| crystal | symmetry | case | functional | remark | result |
|---|---|---|---|---|---|
| 4H-silicon carbide | - | Be replacing C, 4H, q = -2, C site (4 × Si at 1.89 Å) | r2SCAN meta-GGA | such values missed their lab check; metastable, as the same atoms form a lower defect; the frozen core may make Si's shifts 10 to 20% too large | Si 2p binding-energy shift from the defect-free crystal in the initial-state approximation (average of 3 atoms 1.9 Å from the defect center) -2.01 eV; initial-state Si 2p core-level binding energy shift relative to the pristine crystal for an atom 2.0 Å from the defect center -1.94 eV; initial-state Si 2p core-level binding energy shift relative to the pristine crystal for an atom 3.1 Å from the defect center -0.68 eV |
| diamond cubic Si | Fd-3m | Pt on Si's site next to Sn on Si's site, charge 0 | r2SCAN meta-GGA | such values missed their lab check; the ground state's spin is unsure; one k-point can split like atoms by about 0.3 eV; the frozen core may make Si's shifts 10 to 20% too large | Si 2p binding-energy shift from the defect-free crystal in the initial-state approximation (average of 2 atoms 4.0 Å from the defect center) -0.13 eV; mean Si 2p BE shift vs. defect-free bulk in the initial-state approximation (2 atoms 4.1 Å from the defect centre, lower-valued of 2 groups at this distance) -0.15 eV; initial-state chemical shift of the silicon 2p binding energy, referenced to the perfect lattice, for the atom with the higher value of 2 distinct kinds lying 4.1 Å from the centre of the defect -0.02 eV; initial-state Si 2p ΔBE referenced to the defect-free host (1 atom, distance to defect center 4.6 Å, algebraic minimum over 2 nonequivalent sites at that distance) -0.07 eV; initial-state chemical shift of the silicon 2p binding energy, referenced to the perfect lattice, for the atom with the higher value of 2 distinct kinds lying 4.6 Å from the centre of the defect 0.02 eV; initial-state Si 2p core-level binding energy shift relative to the pristine crystal for an atom 4.7 Å from the defect center 0.03 eV |